Cd4HgSeTe4 (Cm), (010) surface, 6.8 Å film
functional: HSE
theoretical Eg (direct): 2.062 eV